According to HSE06, Se(I) in trigonal I₆PbTh (P3̄1c, no. 163) (substitution level 1/24) has a computed largest Eg near the Fermi energy of 1.523 eV, a computed energy of the lowest unoccupied state relative to the highest occupied state of 1.304 eV, a total spin moment ms of the cell of 1 μ_B and a maximum local spin moment of 0.528 μ_B.

At the OFR2 level, tetragonal Cu₂Hf₃Ru (P4/mmm, no. 123) (remark: doubtful: it includes the strain energy of another functional's geometry) shows a ΔEf of -0.3 eV per atom.

At the PBEsol level, alpha-Rb₂Te(110) (Pnma, no. 62) (9.4 Å thick) shows a surface energy of 0.2 J m⁻².

At the r2SCAN level, rhombohedral Fe₆Ge₄Sc(0001) (R3̄m, no. 166) (13.1 Å thick) (remark: not the ground state) shows a DOS within ~0.2 eV of EF of 0.468 states/eV per atom, a spin polarization near EF of -0.77 % and a maximum local spin moment of 2.907 μ_B.

At the PBEsol level, rhombohedral Ba₈IrSr₆(0001) (R3̄, no. 148) (14.1 Å thick) shows a DOS within ~0.2 eV of EF of 1.143 states/eV per atom.

According to r2SCAN+SOC, the (10-10) surface of Mg6In2Ga (P-62m) (13.9 Å film) (remark: doubtful: it includes the strain energy of another functional's geometry) has a surface energy of 0.7 J m⁻².

At the r2SCAN level, Nb(Pd) in tetragonal Pd₂Ti (I4/mmm, no. 139) (substitution level 1/18) shows an a-axis lattice constant of 3.221 Å, a c of 8.905 Å, an average bond length at the dopant site (14 nearest neighbors) of 2.908 Å and a relative change in volume per atom of 1.119 %.

According to SevenNet-l3i5 (machine-learned potential), triclinic C₈Si₄Ta₃Zr (P1, no. 1) has a volume per atom of 12 A^3/atom.